{"compound": "Sr2AgBi", "space_group": "P4/mmm", "system": "started as P4/mmm (form 2)", "method": "PET-OMAD-S (machine-learned potential)", "energy relative to the P4/mmm (form 1) phase [meV per atom]": -51.74}